We ran HSE06+D3(BJ) on NbSn2Te3SSe2 (space group Cm) (remark: doubtful: it includes the strain energy of another functional's geometry) and found that its energy of mixing from NbSn2S4Se2 and NbSn2Te4Se2 in the C2/m structure is -5.098 meV/atom.